First-principles data

| crystal | case | theory | remark | result |
|---|---|---|---|---|
| a free-standing (001) film of 2 cation layers cut from tetragonal (P42/nmc) HfO2 | indexed on a 3.6 × 3.6 × 5.2 Å cell, bare, held to its symmetry | r2SCAN+rVV10 | not checked against measurements; keeps its phase only while its symmetry is held | mean cation–anion bond length in cation layer 1 (numbered from the surface, average of the two faces) 2.015 angstrom |
| free-standing (110) slab of polar orthorhombic (Pca21) Hf0.5Zr0.5O2 with 8 cation layers | polar direction c, Hf/Zr/Hf/Zr plane sequence, each surface loses 1 O per 37 Å² cell and gains 2 F per O lost | r2SCAN+rVV10 | not checked against measurements | mean cation–anion bond length in cation layer 1 (numbered from the surface, average of the two faces) 2.077 angstrom; mean cation–anion bond length in cation layer 2 (numbered from the surface, average of the two faces) 2.129 angstrom; mean cation–anion bond length in cation layer 3 (numbered from the surface, average of the two faces) 2.134 angstrom; mean cation–anion bond length in cation layer 4 (numbered from the surface, average of the two faces) 2.137 angstrom |
| a free-standing (111) film of 5 cation layers cut from cubic (Fm-3m) ZrO2 | at +1.5% biaxial strain, bare, held to its symmetry | r2SCAN+rVV10 | not checked against measurements; keeps its phase only while its symmetry is held | mean cation–anion bond length in cation layer 1 (numbered from the surface, average of the two faces) 2.209 angstrom; mean cation–anion bond length in cation layer 2 (numbered from the surface, average of the two faces) 2.203 angstrom; mean cation–anion bond length in cation layer 3 (numbered from the surface, average of the two faces) 2.212 angstrom |
| free-standing TiO2 in the rutile structure (P42/mnm, (101) slab, thickness = 6 cation layers) | (2×1) surface cell of 50 Å², 1 NH3 adsorbed per side | r2SCAN+rVV10 | not checked against measurements | mean cation–anion bond length in cation layer 1 (numbered from the surface, average of the two faces) 1.891 angstrom; mean cation–anion bond length in cation layer 2 (numbered from the surface, average of the two faces) 1.942 angstrom; mean cation–anion bond length in cation layer 3 (numbered from the surface, average of the two faces) 1.950 angstrom |